[r2SCAN] Ge diffusion along the Σ5(310)[001] STGB in fcc Cu (remark: this method missed its lab check): solute segregation energy from the preferred site in bulk copper (negative for binding) = -0.39 eV